Computed values

Q: What does DFT-r2SCAN give for delafossite YCuO₂ (R3̄m) (temperature: 300)?
A: The lattice contribution to the thermal conductivity at 300 K, maximized over direction (Boltzmann equation, r2SCAN functional) is 23.26 W m⁻¹ K⁻¹, the lattice contribution to the thermal conductivity at 300 K (directional average, single isotope per element, r2SCAN + BTE) is 20.28 W m⁻¹ K⁻¹, the four-phonon (4ph) share of scattering among the phonons responsible for heat transport at 300 K from the Peierls–Boltzmann equation in r2SCAN is 17 % and the phonon mean free path at 50% cumulative lattice thermal conductivity at 300 K (BTE, r2SCAN) is 132.5 nm.

Task: estimate the r²SCAN+rVV10 result for K2TlBi2 (Pnma) (temperature: 300).
Answer: lattice contribution to the thermal conductivity at 300 K, maximized over direction (Boltzmann equation, r2SCAN functional) 0.28 W m⁻¹ K⁻¹, lattice contribution to the thermal conductivity at 300 K (directional average, single isotope per element, r2SCAN + BTE) 0.24 W m⁻¹ K⁻¹, four-phonon (4ph) share of scattering among the phonons responsible for heat transport at 300 K from the Peierls–Boltzmann equation in r2SCAN 12 %, phonon mean free path at 50% cumulative lattice thermal conductivity at 300 K (BTE, r2SCAN) 11.6 nm, κ_lat along the a axis at 300 K from the phonon Boltzmann equation in r2SCAN 0.23 W m⁻¹ K⁻¹ and lattice thermal cond. κ_latt ∥ b (T = 300 K, r2SCAN, Boltzmann eq.) 0.28 W m⁻¹ K⁻¹

Task: estimate the DFT-r2SCAN result for monoclinic RuAsTe (P2₁/c) (temperature: 300).
Answer: lattice contribution to the thermal conductivity at 300 K, maximized over direction (Boltzmann equation, r2SCAN functional) 23.33 W m⁻¹ K⁻¹, κ_lat along the lowest-conductivity axis (T = 300 K, BTE, r²SCAN) 20.18 W m⁻¹ K⁻¹, ratio of maximum to minimum directional lattice thermal conductivity at 300 K from the Boltzmann transport equation with the r2SCAN functional 1.16, lattice contribution to the thermal conductivity at 300 K (directional average, single isotope per element, r2SCAN + BTE) 24.07 W m⁻¹ K⁻¹, r2SCAN Boltzmann-equation mean phonon linewidth relative to frequency at 300 K 0.2 % and r2SCAN BTE coherent share of κ_lat at 300 K 0.0 %

Task: estimate the DFT-r2SCAN result for α-PbO2-type ZnF₂ (temperature: 300).
Answer: lattice contribution to the thermal conductivity at 300 K, maximized over direction (Boltzmann equation, r2SCAN functional) 5.74 W m⁻¹ K⁻¹, κ_lat along the lowest-conductivity axis (T = 300 K, BTE, r²SCAN) 4.96 W m⁻¹ K⁻¹, ratio of maximum to minimum directional lattice thermal conductivity at 300 K from the Boltzmann transport equation with the r2SCAN functional 1.16, lattice contribution to the thermal conductivity at 300 K (directional average, single isotope per element, r2SCAN + BTE) 5.27 W m⁻¹ K⁻¹, r2SCAN Boltzmann-equation mean phonon linewidth relative to frequency at 300 K 3.2 % and r2SCAN BTE coherent share of κ_lat at 300 K 11 %

Q: What does r²SCAN+rVV10 give for Zn3PI3 (P31) (temperature: 300)?
A: The lattice contribution to the thermal conductivity at 300 K, maximized over direction (Boltzmann equation, r2SCAN functional) is 1.33 W m⁻¹ K⁻¹, the lattice contribution to the thermal conductivity at 300 K (directional average, single isotope per element, r2SCAN + BTE) is 1.29 W m⁻¹ K⁻¹, the four-phonon (4ph) share of scattering among the phonons responsible for heat transport at 300 K from the Peierls–Boltzmann equation in r2SCAN is 13 % and the phonon mean free path at 50% cumulative lattice thermal conductivity at 300 K (BTE, r2SCAN) is 33.0 nm.

Task: estimate the DFT-r2SCAN result for rhombohedral lithium bismuth oxide LiBiO₃ (R3c) (temperature: 300).
Answer: lattice contribution to the thermal conductivity at 300 K, maximized over direction (Boltzmann equation, r2SCAN functional) 12.03 W m⁻¹ K⁻¹, κ_lat along the lowest-conductivity axis (T = 300 K, BTE, r²SCAN) 8.78 W m⁻¹ K⁻¹, ratio of maximum to minimum directional lattice thermal conductivity at 300 K from the Boltzmann transport equation with the r2SCAN functional 1.37, lattice contribution to the thermal conductivity at 300 K (directional average, single isotope per element, r2SCAN + BTE) 9.89 W m⁻¹ K⁻¹, mean relative phonon linewidth at 300 K (r2SCAN) 1.9 % and r2SCAN BTE coherent share of κ_lat at 300 K 3 %

Q: What does DFT-r2SCAN give for Y2ZnN2S (R-3m) (temperature: 300)?
A: The lattice contribution to the thermal conductivity at 300 K, maximized over direction (Boltzmann equation, r2SCAN functional) is 19.39 W m⁻¹ K⁻¹, the κ_lat along the lowest-conductivity axis (T = 300 K, BTE, r²SCAN) is 17.25 W m⁻¹ K⁻¹, the ratio of maximum to minimum directional lattice thermal conductivity at 300 K from the Boltzmann transport equation with the r2SCAN functional is 1.12, the lattice contribution to the thermal conductivity at 300 K (directional average, single isotope per element, r2SCAN + BTE) is 19.15 W m⁻¹ K⁻¹, the r2SCAN Boltzmann-equation mean phonon linewidth relative to frequency at 300 K is 0.9 % and the r2SCAN BTE coherent share of κ_lat at 300 K is 1 %.

Q: What does DFT-r2SCAN give for trigonal HfZrN₂Se (P3̄m1) (temperature: 300)?
A: The lattice contribution to the thermal conductivity at 300 K, maximized over direction (Boltzmann equation, r2SCAN functional) is 17.20 W m⁻¹ K⁻¹, the lattice contribution to the thermal conductivity at 300 K (directional average, single isotope per element, r2SCAN + BTE) is 14.14 W m⁻¹ K⁻¹, the four-phonon (4ph) share of scattering among the phonons responsible for heat transport at 300 K from the Peierls–Boltzmann equation in r2SCAN is 5 % and the phonon mean free path at 50% cumulative lattice thermal conductivity at 300 K (BTE, r2SCAN) is 35.6 nm.

Q: What does DFT-r2SCAN give for Li4CrO5 (C2/c)?
A: The lattice contribution to the thermal conductivity at 300 K, maximized over direction (Boltzmann equation, r2SCAN functional) is 11.65 W m⁻¹ K⁻¹, the phonon mean free path at 50% cumulative lattice thermal conductivity at 300 K (BTE, r2SCAN) is 26.5 nm, the lattice contribution to the thermal conductivity at 300 K (directional average, single isotope per element, r2SCAN + BTE) is 7.62 W m⁻¹ K⁻¹ and the four-phonon (4ph) share of scattering among the phonons responsible for heat transport at 300 K from the Peierls–Boltzmann equation in r2SCAN is 6 %.

Task: estimate the DFT-r2SCAN result for orthorhombic Ca₂Si (Pnma).
Answer: lattice contribution to the thermal conductivity at 300 K, maximized over direction (Boltzmann equation, r2SCAN functional) 2.53 W m⁻¹ K⁻¹, phonon mean free path at 50% cumulative lattice thermal conductivity at 300 K (BTE, r2SCAN) 12.4 nm, lattice contribution to the thermal conductivity at 300 K (directional average, single isotope per element, r2SCAN + BTE) 2.44 W m⁻¹ K⁻¹ and four-phonon (4ph) share of scattering among the phonons responsible for heat transport at 300 K from the Peierls–Boltzmann equation in r2SCAN 7 %

Q: What does r²SCAN+rVV10 give for rhombohedral K₄TeS₂ (R3̄m) (temperature: 300)?
A: The lattice contribution to the thermal conductivity at 300 K, maximized over direction (Boltzmann equation, r2SCAN functional) is 1.25 W m⁻¹ K⁻¹, the κ_lat along the lowest-conductivity axis (T = 300 K, BTE, r²SCAN) is 1.10 W m⁻¹ K⁻¹, the ratio of maximum to minimum directional lattice thermal conductivity at 300 K from the Boltzmann transport equation with the r2SCAN functional is 1.13, the lattice contribution to the thermal conductivity at 300 K (directional average, single isotope per element, r2SCAN + BTE) is 1.20 W m⁻¹ K⁻¹, the r2SCAN+vdW average phonon linewidth-to-frequency ratio at 300 K is 6.8 % and the relative coherence contribution to the lattice thermal conductivity at 300 K (dispersion-corrected r2SCAN) is 16 %.

Q: What does DFT-r2SCAN give for hexagonal Sm₂OTeF₂ (P6₃/m) (temperature: 300)?
A: The lattice contribution to the thermal conductivity at 300 K, maximized over direction (Boltzmann equation, r2SCAN functional) is 3.26 W m⁻¹ K⁻¹, the lattice contribution to the thermal conductivity at 300 K (directional average, single isotope per element, r2SCAN + BTE) is 2.11 W m⁻¹ K⁻¹, the four-phonon (4ph) share of scattering among the phonons responsible for heat transport at 300 K from the Peierls–Boltzmann equation in r2SCAN is 5 % and the phonon mean free path at 50% cumulative lattice thermal conductivity at 300 K (BTE, r2SCAN) is 18.4 nm.

Q: What does DFT-r2SCAN give for tetragonal potassium lanthanum fluoride KLaF₄ (P4/mmm) (temperature: 300)?
A: The lattice contribution to the thermal conductivity at 300 K, maximized over direction (Boltzmann equation, r2SCAN functional) is 6.07 W m⁻¹ K⁻¹, the κ_lat along the lowest-conductivity axis (T = 300 K, BTE, r²SCAN) is 2.71 W m⁻¹ K⁻¹, the ratio of maximum to minimum directional lattice thermal conductivity at 300 K from the Boltzmann transport equation with the r2SCAN functional is 2.24, the lattice contribution to the thermal conductivity at 300 K (directional average, single isotope per element, r2SCAN + BTE) is 4.95 W m⁻¹ K⁻¹, the r2SCAN Boltzmann-equation mean phonon linewidth relative to frequency at 300 K is 3.4 % and the r2SCAN BTE coherent share of κ_lat at 300 K is 5 %.

Task: estimate the DFT-r2SCAN result for tetragonal aluminum tantalum oxide AlTaO₄ (I4₁md) (temperature: 300).
Answer: lattice contribution to the thermal conductivity at 300 K, maximized over direction (Boltzmann equation, r2SCAN functional) 11.18 W m⁻¹ K⁻¹, lattice contribution to the thermal conductivity at 300 K (directional average, single isotope per element, r2SCAN + BTE) 10.89 W m⁻¹ K⁻¹, four-phonon (4ph) share of scattering among the phonons responsible for heat transport at 300 K from the Peierls–Boltzmann equation in r2SCAN 5 % and phonon mean free path at 50% cumulative lattice thermal conductivity at 300 K (BTE, r2SCAN) 39.7 nm

Q: What does DFT-r2SCAN give for calciotantite (CaTa₄O₁₁) (temperature: 300)?
A: The lattice contribution to the thermal conductivity at 300 K, maximized over direction (Boltzmann equation, r2SCAN functional) is 3.27 W m⁻¹ K⁻¹, the lattice contribution to the thermal conductivity at 300 K (directional average, single isotope per element, r2SCAN + BTE) is 2.49 W m⁻¹ K⁻¹, the four-phonon (4ph) share of scattering among the phonons responsible for heat transport at 300 K from the Peierls–Boltzmann equation in r2SCAN is 14 % and the phonon mean free path at 50% cumulative lattice thermal conductivity at 300 K (BTE, r2SCAN) is 20.2 nm.

Q: What does DFT-r2SCAN give for orthorhombic potassium platinum sulfide K₂PtS₂ (Immm)?
A: The lattice contribution to the thermal conductivity at 300 K, maximized over direction (Boltzmann equation, r2SCAN functional) is 8.01 W m⁻¹ K⁻¹, the phonon mean free path at 50% cumulative lattice thermal conductivity at 300 K (BTE, r2SCAN) is 15.5 nm, the lattice contribution to the thermal conductivity at 300 K (directional average, single isotope per element, r2SCAN + BTE) is 3.89 W m⁻¹ K⁻¹ and the four-phonon (4ph) share of scattering among the phonons responsible for heat transport at 300 K from the Peierls–Boltzmann equation in r2SCAN is 12 %.

Q: What does DFT-r2SCAN give for orthorhombic strontium cerium oxide Sr₂CeO₄ (Pbam)?
A: The lattice contribution to the thermal conductivity at 300 K, maximized over direction (Boltzmann equation, r2SCAN functional) is 8.10 W m⁻¹ K⁻¹, the phonon mean free path at 50% cumulative lattice thermal conductivity at 300 K (BTE, r2SCAN) is 35.1 nm, the lattice contribution to the thermal conductivity at 300 K (directional average, single isotope per element, r2SCAN + BTE) is 6.29 W m⁻¹ K⁻¹ and the four-phonon (4ph) share of scattering among the phonons responsible for heat transport at 300 K from the Peierls–Boltzmann equation in r2SCAN is 6 %.

Q: What does DFT-r2SCAN give for monoclinic sodium silver bismuth oxide NaAg₂BiO₄ (P2/c) (temperature: 300)?
A: The lattice contribution to the thermal conductivity at 300 K, maximized over direction (Boltzmann equation, r2SCAN functional) is 1.40 W m⁻¹ K⁻¹, the κ_lat along the lowest-conductivity axis (T = 300 K, BTE, r²SCAN) is 0.88 W m⁻¹ K⁻¹, the ratio of maximum to minimum directional lattice thermal conductivity at 300 K from the Boltzmann transport equation with the r2SCAN functional is 1.59, the lattice contribution to the thermal conductivity at 300 K (directional average, single isotope per element, r2SCAN + BTE) is 1.06 W m⁻¹ K⁻¹, the mean relative phonon linewidth at 300 K (r2SCAN) is 5.7 % and the relative coherence contribution to the lattice thermal conductivity at 300 K (r2SCAN) is 25 %.

Task: estimate the DFT-r2SCAN result for scheelite-type YAsO₄ (temperature: 300).
Answer: lattice contribution to the thermal conductivity at 300 K, maximized over direction (Boltzmann equation, r2SCAN functional) 13.04 W m⁻¹ K⁻¹, lattice contribution to the thermal conductivity at 300 K (directional average, single isotope per element, r2SCAN + BTE) 11.65 W m⁻¹ K⁻¹, four-phonon (4ph) share of scattering among the phonons responsible for heat transport at 300 K from the Peierls–Boltzmann equation in r2SCAN 3 % and phonon mean free path at 50% cumulative lattice thermal conductivity at 300 K (BTE, r2SCAN) 29.4 nm

Q: What does DFT-r2SCAN give for half-Heusler TaFeSb (F-43m) (temperature: 300)?
A: The lattice contribution to the thermal conductivity at 300 K, maximized over direction (Boltzmann equation, r2SCAN functional) is 31.45 W m⁻¹ K⁻¹, the κ_lat along the lowest-conductivity axis (T = 300 K, BTE, r²SCAN) is 31.45 W m⁻¹ K⁻¹, the ratio of maximum to minimum directional lattice thermal conductivity at 300 K from the Boltzmann transport equation with the r2SCAN functional is 1.00, the lattice contribution to the thermal conductivity at 300 K (directional average, single isotope per element, r2SCAN + BTE) is 31.73 W m⁻¹ K⁻¹, the r2SCAN Boltzmann-equation mean phonon linewidth relative to frequency at 300 K is 0.4 % and the r2SCAN BTE coherent share of κ_lat at 300 K is 0.0 %.

Q: What does DFT-r2SCAN give for orthorhombic lead zirconium sulfide PbZrS₃ (Pnma) (temperature: 300)?
A: The lattice contribution to the thermal conductivity at 300 K, maximized over direction (Boltzmann equation, r2SCAN functional) is 1.26 W m⁻¹ K⁻¹, the κ_lat along the lowest-conductivity axis (T = 300 K, BTE, r²SCAN) is 1.13 W m⁻¹ K⁻¹, the ratio of maximum to minimum directional lattice thermal conductivity at 300 K from the Boltzmann transport equation with the r2SCAN functional is 1.12, the lattice contribution to the thermal conductivity at 300 K (directional average, single isotope per element, r2SCAN + BTE) is 1.20 W m⁻¹ K⁻¹, the mean relative phonon linewidth at 300 K (r2SCAN) is 6.3 % and the relative coherence contribution to the lattice thermal conductivity at 300 K (r2SCAN) is 33 %.

Task: estimate the DFT-r2SCAN result for Sm2O2(SO4) (C2/c) (temperature: 300).
Answer: lattice contribution to the thermal conductivity at 300 K, maximized over direction (Boltzmann equation, r2SCAN functional) 5.45 W m⁻¹ K⁻¹, lattice contribution to the thermal conductivity at 300 K (directional average, single isotope per element, r2SCAN + BTE) 4.34 W m⁻¹ K⁻¹, four-phonon (4ph) share of scattering among the phonons responsible for heat transport at 300 K from the Peierls–Boltzmann equation in r2SCAN 9 % and phonon mean free path at 50% cumulative lattice thermal conductivity at 300 K (BTE, r2SCAN) 12.1 nm